{"formula": "the reaction AlH3(N(CH3)3)* → AlH2(N(CH3)3)* + H* on Al-terminated θ-CuAl2(001) precovered with 6.2 I per nm²", "case": "1.46 nm² cell", "xc": "harmonic transition-state theory on rev-vdW-DF2", "remark": "this method missed its lab check on clean surfaces' barriers; any barrier to entering the layer is left out; may be too fast, as any rise to the separated fragments isn't counted", "log10 of the reaction probability per collision from the gas (300 °C, if the layer doesn't block it)": -2.3}